Ba2SnBi2(100) in P4/mbm, film thickness 12.6 Å by r²SCAN => mean nearest-neighbour (NN) spacing 3.293 Å, height difference between the highest and lowest nuclei in the film 11.12 Å, smallest interatomic separation 3.029 Å